First-principles data

PBEsol run on La3Ni3Zn in No. 63 finished: mean atomic volume = 20.2 A^3/atom
r2SCAN run on PtGeSe in No. 29 finished: bulk elastic modulus = 134 GPa